First-principles data

- hydrogenated amorphous silicon carbonitride (a-SiCN:H, 39 at.% H, Si$_{36}$N$_{22}$C$_{28}$H$_{54}$ cell), reaction Si-C + H2O → Si-OH + H-C of one molecule with one Si-C bond, product configuration for scission of one 1.9 Å bond selected as typical, originally with 1 N and 3 C on the attacked Si and 1 H and 3 Si on the outgoing C, whose other bonds lay at 104°, 110° and 121° to it: r2SCAN+rVV10 (remark: the glass is a bond-switching model) net atomic charge on the attacked Si (Bader) 2.87 e, leaving C Bader charge -1.37 e, q$_{Bader}$(O of the molecule) -1.44 e, AIM charge on the hydrogen atom being transferred -0.11 e